Calculated properties

Task: estimate the DFT (PBEsol) result for the strontium lead molybdenum oxide SrPbMo2O8 (I-4) (-1.6% uniaxial strain parallel to [001]).
Answer: E(ε) − E(0) 0.995 meV per atom and uniaxial stress (+ tensile, − compressive) -1.185 GPa

Q: What does DFT (PBEsol) give for Ru2Cu7Al3 intermetallic (I-4m2) (+1% biaxial strain parallel to (001))?
A: The calculated bandgap energy is 0.0 eV.